Calculated properties

crystal & symmetry & system & theory & remark & result \\
\hline
amorphous In-Ga-Zn oxide (In:Ga:Zn = 1:2:1) & - & O atom (neighbours Ga at 1.85 Å (which has 4 O), Ga at 2.08 Å (5 O), In at 2.12 Å (5 O); 2.16 Å from the defect) at an O vacancy (charge +2; the missing O was bonded to 1 In and 3 Ga; nearest metals In at 2.0 Å, Ga at 2.3 Å, Ga at 2.3 Å, Ga at 2.6 Å and Ga at 3.4 Å), 1 eV broadening, energy scale calibrated to ZnO's measured peak & r2SCAN with half a core hole & not checked against measurements; a learned potential made the glass; includes a lasting rearrangement of the glass & cross section at the 1st of 3 maxima in the O K-edge NEXAFS spectrum 0.93 Mb; oxygen K-edge photoabsorption cross section at peak 2 of 3 1.15 Mb; O K-edge absorption cross section at the 3rd of 3 peaks 0.45 Mb \\
hydroxylated α-Al2O3(0001), with 15.3 bridging OH per nm² & - & reaction O-H* + Mg(EtCp)2 → O-Mg(EtCp)* + EtCpH (first ligand exchange), 1.37 nm² cell & HSE06-D3(BJ)//r2SCAN+rVV10 & r2SCAN+rVV10 missed its lab check on barriers & intrinsic activation energy (adsorbed state to transition state) 0.98 eV; energy of the transition state with respect to the infinitely separated reactants -0.77 eV; Ea,rev (from adsorbed products) 1.46 eV; overall ΔE‡ including the desorption step (greatest rise from any state to any that follows it) 0.98 eV \\
dissociation of SiCl4* into SiCl3* and Cl* on the Si-terminated (112) surface of tetragonal MoSi2 precovered with 16.9 Si/nm² & - & slab cell with a surface area of 1.24 nm² & optB88-vdW//rev-vdW-DF2 & the same calculation in rev-vdW-DF2 missed its lab check on clean surfaces' barriers; the surface itself rearranges; the layer rearranges into a lower form than its reference; the layer has a lower arrangement that the search missed; counts from the reactant's rearranged layer; DFT didn't follow the whole path & activation barrier relative to the adsorbed reactant 0.42 eV \\
β-Si3N4(0001) terminated with 6.0 NH2 and 6.0 NH groups per nm² & - & reaction N-H* + HfI4 → N-HfI3* + HI (first ligand exchange), in-plane supercell area 1.50 nm² & r2SCAN+rVV10 & this method missed its lab check on barriers; a lower path may exist; the path ends above the lowest product, and the step's own rise may be far lower & Ea,overall incl. desorption (largest energy increase from any state to a later one) 1.03 eV \\
dimer-reconstructed Si(100)-(2×1) surface with each dimer atom capped by one H & - & etch step (*Si)SiH3 + *Si-H → *Si-*Si + SiH4(g), where the two that stay were already bonded before the step (SiH4 leaving, with a neighbour's H; once the site has reacted with 2 H2), 1.18 nm² slab cell & rev-vdW-DF2//r2SCAN+rVV10 & not checked against measurements; the atom is taken from another neighbour than the equation's & E_rxn to the separated products, best site found 1.40 eV \\
α-cristobalite SiO2(101) surface with 4.9 single silanol groups per nm² & - & band of the Hf-O stretch of O bonded to Ga and Hf (mixed with the Ga-O stretch of O bonded to Ga and Hf; one mode per cell) at the reacting site after the step Ga-O-H* + HfCl4 → Ga-O-HfCl3* + HCl (earlier: GaMe3 binds at O-H and loses Me as CH4, then H2O replaces the grafted group's Me with OH, releasing CH4 (twice)), 1.6 nm² per periodic cell & DFT (PBEsol) & not checked against measurements; another conformer than in r2SCAN+rVV10; the product may have lower forms; rough, from few k-points & per-cell infrared absorption intensity summed over x and y in the surface plane 140 km/mol \\
indium zinc oxide (amorphous, 5 In per 1 Zn) & - & In atom (with a share of the trapped electrons; neighbours O at 2.06, 2.22, 2.23 and 2.37 Å; nearest metal In at 2.93 Å; 1.95 Å from the defect) at an O vacancy holding one H (charge -1; as H on metal; the missing O was bonded to 3 In; nearest metals In at 1.7 Å, In at 1.9 Å, In at 2.3 Å, Zn at 3.0 Å and In at 3.8 Å) & DFT (r2SCAN) & a learned potential made the glass; it may ionize in a larger cell; metals trap two of the electrons, and in HSE06 such forms are almost never as stable as charge +1 & s-electron gain inside the atomic sphere vs. the same atom with no defect 0.11 \\
chlorine interstitial (Cl_i) in a-InGaZnO4 quenched at a rate of 3 K/ps & - & average over sites & HISS & a learned potential made the glass; not checked against measurements; a lower hop is often missed; one hop doesn't show how mobile it is & lowest single-hop migration barrier of Cl, charge -1 1.14 eV \\
amorphous In-Ga-Zn oxide (In:Ga:Zn = 2:1:2) & - & O atom (bonded to 3 In; 1.47 Å from the defect) at interstitial H (charge +1; as a hydroxyl; nearest metals In at 2.6 Å, In at 2.7 Å, Ga at 2.7 Å, In at 2.8 Å and In at 3.0 Å) & DFT (r2SCAN) & not checked against measurements; a learned potential made the glass; without the cell's charged background, about 0.2 eV higher per unit of positive charge; with the core hole its sign may differ & O 1s binding energy shift in the initial-state approximation, relative to the O mean in the pristine film 0.26 eV; initial-state O 1s core-level binding energy shift relative to the same atom in the defect-free structure 0.58 eV \\
gaseous Ta(NEt2) & - & name: (diethylamido)tantalum & G0W0@ωB97X-D3(BJ)//ωB97X-D3(BJ) & not checked against measurements & vertical ionization energy from occupied level 13 (counted from the HOMO, degenerate levels as one) 16.5 eV; vertical ionization energy from occupied level 14 (counted from the HOMO, degenerate levels as one) 18.9 eV; vertical ionization energy from occupied level 15 (counted from the HOMO, degenerate levels as one) 21.0 eV; vertical ionization energy from occupied level 16 (counted from the HOMO, degenerate levels as one) 23.0 eV; vertical ionization energy from occupied level 17 (counted from the HOMO, degenerate levels as one) 24.4 eV; vertical ionization energy from occupied level 18 (counted from the HOMO, degenerate levels as one) 27.5 eV \\
Ge–Si bond cleavage in Ge(OH)3-SiH3 (a cluster model of SiGe) by aqueous F⁻ in the presence of NH4⁺ & - & extra explicit H2O: 3, etchant: 1 mol/L, preassociated, mechanism: associative, path: alternative to lowest found & LC-ωPBE-D3(BJ)/SMD//B3LYP-D4 & this method missed its lab check; ωB97M-V's barriers for Ge and SiGe are far above those from measured etch rates & activation free energy at 25 °C (largest rise from the reactants or any earlier minimum) 162.0 kJ/mol \\
aluminum (Al) & Fm-3m & decohesion at a (111) layer of nickel atoms substituting for aluminum, Ni areal density 3.63 nm⁻², i.e. 1 per 4 in-plane primitive cells, uncharged cell, interlayer spacing 2.30 Å at the cut & PBEsol on rescaled r2SCAN geometries & the same calculation in r2SCAN missed its lab check & change in relaxed work of separation per Ni atom (bulk-to-surface segregation energy, negative if embrittling) 0.19 eV; relative change in relaxed cleavage energy compared with the pristine crystal 5.5 % \\
the aqueous cleavage of the Ge-O bond of Ge(OGeH3)2(OH)-OGeH3 (a cluster model of GeO2) by HCl & - & 3 further explicit waters, etchant at 1 mol/L, its parts already together, associative path & LC-ωPBE-D3(BJ)/SMD//B3LYP-D4 & this method missed its lab check & Gibbs free energy of the reactant complex relative to the separated reactants at 25 °C 8.8 kJ/mol; activation free energy ΔG‡ from the isolated reactants to TS1 at 25 °C (H transfer with formation of the Ge-Cl bond) 27.5 kJ/mol; ΔG of the first intermediate (adduct) vs. separated reactants at 25 °C 18.8 kJ/mol; free energy of intermediate 2 (an adduct) with respect to the isolated reactants at 25 °C 19.2 kJ/mol; Gibbs energy at 25 °C of the second transition state, where the germanium–oxygen bond breaks, referenced to infinitely separated reactants 28.7 kJ/mol; ΔG of the product complex vs. separated reactants (25 °C) 15.7 kJ/mol \\
quartz-type germania & - & hydrogen interstitial defect, M_tot = 1 μ_B at q = 0, M_tot = 0 μ_B at q = -1 & DD-r2SCAN & one charge is never the lowest (negative U); such values missed their lab check & vertical defect-to-conduction-band transition energy, initial charge -1 4.99 eV; vertical photoluminescence energy for hole capture at charge -1 2.83 eV; vertical optical transition energy for hole ionization at q = 0 7.80 eV \\
Ruddlesden-Popper Sr5Ti4O13 with 2 Ti replaced by Zr per 2 formula units & - & lowest arrangement found, stress-free, space group Cc, the ideal Ruddlesden-Popper cell's axes a ≤ b & PBEsol on r2SCAN+rVV10 geometries & not checked against measurements & average Born effective charge of Sr along the a axis 2.45 e; average Born effective charge of Sr along the b axis 2.45 e; mean Sr Born charge Z* parallel to the c axis 2.67 e; average Born effective charge of Ti along the a axis 6.86 e; average Born effective charge of Ti along the b axis 6.86 e; mean Ti Born charge Z* parallel to the c axis 6.05 e \\
indium gallium oxide (amorphous, 2 In per 1 Ga) & - & metal atom (of those within 4 Å) whose 1s level changes most at interstitial H (charge +1) & HSE06 ΔSCF on r2SCAN geometries & not checked against measurements; a learned potential made the glass; without the cell's charged background, about 0.2 eV higher per unit of positive charge; some sites include a lasting rearrangement of the glass & In 3d XPS binding-energy shift from the element's average in the defect-free film (mean over 19 In-occupied sites) 0.18 eV; minimum In 3d core-level shift (CLS) across 19 In sites, referenced to the mean In binding energy in the defect-free film -0.26 eV; In 3d core-level binding energy shift relative to the In average in the defect-free film (maximum over 19 sites where the atom is In) 0.50 eV; avg. ΔBE(In 3d) (5 sites bonded to 5 O, vs. mean In BE of the defect-free film) 0.21 eV; avg. ΔBE(In 3d) (14 sites bonded to 6 O, vs. mean In BE of the defect-free film) 0.17 eV \\
polar orthorhombic hafnia & Pca21 & lanthanum-on-hafnium substitution, charge +2, spin 3/2, about C1 symmetry, nucleus: O with 1 O at 2.08 Å and 4 Hf at 2.20 to 2.32 Å, 6.33 Å from the atom with the most spin & r2SCAN on HSE06 geometries & a lower, rearranged state exists; the ground state is unsure; the defect's images may have set the spin's place; the electron may be partly the host's own & nuclear quadrupole coupling constant of ¹⁷O -5.83 MHz; Voronoi spin population of the atom 0.375 electrons \\
HZO (HfZrO4) & Pc & pair made of an yttrium-on-hafnium substitution and a scandium-on-hafnium substitution, polar orthorhombic phase, Hf and Zr in alternate (001) planes, charge -1, spin 1/2, about C1 symmetry, nucleus: O with 2 Zr at 2.05 to 2.17 Å and 1 Hf at 2.16 Å, 2.82 Å from the atom with the most spin & r2SCAN on HSE06 geometries & this charge is never the stable one; in a test radical the isotropic part was over 25% off the all-electron value & ¹⁷O isotropic hyperfine coupling constant -4.27 MHz; anisotropic part b of the ¹⁷O hyperfine interaction (A∥ = a_iso + 2b) -2.92 MHz \\
zinc-blende SiGe & - & iron-on-silicon substitution, an ordered alloy, charge -2, spin 2, about Td symmetry, nucleus: Ge with 4 Si at 2.39 to 2.40 Å, 6.06 Å from the atom with the most spin, mean of 12 alike & PBEsol on HSE06 geometries & a mean over unlike nuclei or directions & Voronoi spin population of the atom 0.014 electrons \\
CH3OH* → CH3O* + H* on acac-precovered Mo(321) (1.8 acac/nm²) & - & 1.67 nm² cell, acac: acetylacetonate & r2SCAN+rVV10//rev-vdW-DF2 & not checked against measurements; the layer has a lower arrangement that the search missed & ΔE_rxn (species adsorbed separately) -2.06 eV \\
cyclo[CCCHCHCH](ads) on Ni2Al3(10-11), Al-terminated & - & - & rev-vdW-DF2 & this method missed its lab check & ΔEf [CH4(g)/H2(g) reference] 4.84 eV \\
vacancy of Mo beside O on Se's site in free-standing monolayer 2H-MoSe2 & - & - & hybrid DFT (HSE06) & a charge is only barely stable & upper limit of the stable charge-state range 1 e; smallest stable q (signed) -2 e \\
As vacancy with added Cl near the Al2O3/As-terminated In0.5Ga0.5As(001) interface & - & top interface Al2O3/In0.5Ga0.5As(001) with As termination, no. 1, 1.1 Å on the In0.5Ga0.5As side & hybrid DFT (HSE06) & one site in one model; a metastable level; the glass itself may hold the carrier; includes a wider rearrangement of the stack; its depth differs with its charge; this method missed its lab check & energy of the +1/0 transition level relative to the valence-band edge of In0.5Ga0.5As 0.49 eV \\
RuCl4* → RuCl3* + Cl* on Ru(0001) with 5.9 × 10¹⁴ Cl atoms/cm² present beforehand & - & slab cell with a surface area of 1.02 nm² & rev-vdW-DF2 & this method missed its lab check on clean surfaces' barriers; the barrier may be too high, as the path starts above the reactants' lowest state; any barrier to entering the layer is left out; only an estimate, as no saddle converged & saddle-point energy with respect to the gaseous reactant -2.42 eV \\